First-principles data

## trigonal Ga2AlSb3 (P3m1), -1% isotropic strain within the (10-10) plane
DFT-r2SCAN results
strain-induced change in total energy: 2.208 meV atom⁻¹
average in-plane stress (σ_xx + σ_yy)/2 (tensile > 0): -1.234 GPa

## cubic Cs2NaAlCl6 (Fm-3m), -1% isotropic strain within the (001) plane
SevenNet-l3i5 (machine-learned potential) results
strain-induced change in total energy: 0.650 meV atom⁻¹
average in-plane stress (σ_xx + σ_yy)/2 (tensile > 0): -0.372 GPa

## rhombohedral Bi2RuFeO6 (R3), -1.5% isotropic strain within the (0001) plane
SevenNet-l3i5 (machine-learned potential) results
strain-induced change in total energy: 3.482 meV atom⁻¹
average in-plane stress (σ_xx + σ_yy)/2 (tensile > 0): -2.865 GPa

## orthorhombic TiWAl4 (Amm2), under uniaxial strain of +1% in the [001] direction
MACE-MPA-0 (machine-learned potential) results
strain-induced change in total energy: 0.587 meV atom⁻¹
stress along the uniaxial loading direction (positive for tension): 1.250 GPa

## monoclinic ordered Si0.5Ge0.375Sn0.125 (Pm), +2% isotropic strain within the (001) plane
DFT-PBEsol results
strain-induced change in total energy: 8.955 meV atom⁻¹
average in-plane stress (σ_xx + σ_yy)/2 (tensile > 0): 3.187 GPa

## tetragonal Mo2FeB2 (P4/mbm), under uniaxial strain of +2% in the [100] direction
SevenNet-0 (machine-learned potential) results
strain-induced change in total energy: 2.267 meV atom⁻¹
stress along the uniaxial loading direction (positive for tension): 3.402 GPa

## hexagonal In2GaAlO6 (P-6m2), -2.25% isotropic strain within the (0001) plane
DFT-PBE results
strain-induced change in total energy: 12.13 meV atom⁻¹
average in-plane stress (σ_xx + σ_yy)/2 (tensile > 0): -7.567 GPa

## ZrTi2SnS8, ultrathin sheet, biaxially strained in plane by +1%
DFT-PBEsol results
strain-induced change in total energy: 1.725 meV atom⁻¹
mean in-plane 2D stress (positive = tensile): 0.872 N/m